Simulation summary

| Compound | Space group | Functional | Result |
|---|---|---|---|
| Cu7Ag | P-1 | DFT-r2SCAN | 3d-projected local density of states at the Fermi level per eV per copper atom 0.094; 4d-projected local density of states at the Fermi level per eV per silver atom 0.053 |
| monoclinic Rb3Y2US6 | C2/m | r²SCAN+rVV10 | m<sub>e</sub>* 0.46 m0 |
| NdNaP<sub>2</sub>S<sub>6</sub> | P-1, No. 2 | DFT-r2SCAN | nearest-neighbour bond length d(P–S) 2.01 Å; nearest-neighbour bond length d(Na–S) 2.85 Å; nearest-neighbour bond length d(Nd–S) 2.89 Å |
| chromium hafnium selenide CrHf<sub>3</sub>Se<sub>6</sub> | R-3, No. 148 | DFT-r2SCAN | 3d-projected local density of states at the Fermi level per eV per chromium atom 0.33; 5d-projected local density of states at the Fermi level per eV per hafnium atom 0.61; 4p-projected local density of states at the Fermi level per eV per selenium atom 0.084 |
| sodium calcium manganese bromide NaCa<sub>2</sub>MnBr<sub>8</sub> | P2/m, No. 10 | DFT-HSE06 | calculated electronic band gap 1.17 eV |
| Ba2Al2Ge3 | C2/m | DFT-r2SCAN | calculated electronic band gap 0.00 eV |
| Mg<sub>3</sub>Ga<sub>8</sub> intermetallic | C2/m, No. 12 | DFT-r2SCAN | cell volume per atom 18.3 A^3/atom |
| yttrium rhodium zinc silicide Y<sub>2</sub>Rh<sub>3</sub>ZnSi<sub>4</sub> | P-4m2, No. 115 | DFT-r2SCAN | avg. Bader vol. (Y) 14.8 Å^3; avg. Bader vol. (Rh) 21.3 Å^3; avg. Bader vol. (Zn) 13.9 Å^3; avg. Bader vol. (Si) 14.6 Å^3 |